1. free-standing fluorite-type CeO2 (Fm-3m) nanosheet with (111) faces and 5 cation layers, with 3 NH in place of 3 O per face in a 51 Å² surface unit cell: LDA on r2SCAN+rVV10 geometries (remark: not checked against measurements) surface energy σ (mean of both faces, relative to the crystal and free NH3 and H2O at 0 K) 2.25 J/m2, energy relative to the bulk cubic (fluorite, Fm-3m) phase and free NH3 and H2O at 0 K 717.1 meV per cation, surface functionalization energy per O replaced by NH (from the bare film, reactant NH3, byproduct H2O, negative if downhill) 1.309 eV
2. bare (111) slab of bixbyite-phase In2O3, Cl atom (bonded to 2 In of the surface) of reacted Cl2 (split into Cl (on O) and Cl (on In)), coverage = 0.56/nm2: PBEsol ΔSCF on r2SCAN+rVV10 geometries (remark: not checked against measurements; other products may be lower) ΔBE(Cl 2p3/2) vs. Cl bonded to Cl in Cl2(g) -4.37 eV
3. initially bare TiN(100), after adsorbing 5.6 S per nm², 0.71 nm² cell: r2SCAN+rVV10 (remark: a rebuilt layer, which a real surface needn't reach; from a provisional projection) initial-state average ICOHP of the back bonds to N left unbroken, for surface Ti that gains 1 added S neighbors -3.52 eV, ICOHP_avg,after of retained Ti–N back bonds for surface Ti coordinated by 1 added S -2.91 eV
4. S diffusion in the fcc Ir matrix, away from grain boundaries: PBEsol (remark: the same calculation in r2SCAN missed its lab check) energy of S in the substitutional position above its ground-state configuration there 0.00 eV, energy of the S_Ir–v_Ir pair above the most favourable S configuration there 1.05 eV
5. wurtzite AlN with Mg on 16.7% of the cation sites and Sn on 16.7% of the cation sites, stress-free, one quasi-random Al32Mg8Sn8N48 cell, lowest unconstrained path found for polarization reversal in 48 formula units: r2SCAN+rVV10 (remark: not checked against measurements) ΔEsw (switching barrier) 74.4 meV per formula unit
6. adsorbate-free Ta (110) facet, N atom (in H3N2; bonded to H and N, and to 2 Ta of the surface) of the adsorbed product of the step N2H4 → NHNH2* + H* (N2H4 dissociates at a bond to H), coverage = 0.81/nm2: r2SCAN+rVV10 (remark: the product may have lower forms) N–H bond length 1.02 Å, length of the N–N bond 1.47 Å, minimum N–Ta bond distance to the substrate 2.20 Å, N-Ta bond length to surface (max) 2.22 Å, vertical distance above the highest heavy atom of the adsorbate-free surface 1.7 Å
7. Cu2O (Pn-3m), vanadium (V, which isn't a vacancy) on Cu's site: HSE06 shortest V–O separation, defect charge +1 1.84 Å, displacement of V from the lattice site in charge state +1 0.14 Å, shortest V–O separation, defect charge 0 1.94 Å, displacement of V from the lattice site in charge state 0 0.00 Å
8. single W adatom at an A step (with a square microfacet) of Rh(111): transition-state theory on PBEsol (remark: the same calculation in r2SCAN+rVV10 missed its lab check on barriers; the adatom is metastable, as it's lower once it enters or rearranges the surface) jump rate per path over the step edge to the lower terrace at 25 °C 8.6e-13 s⁻¹, jump rate per path over the step edge to the lower terrace at 100 °C 7.3e-08 s⁻¹, jump rate per path over the step edge to the lower terrace at 250 °C 0.030 s⁻¹, jump rate per path over the step edge to the lower terrace at 400 °C 40 s⁻¹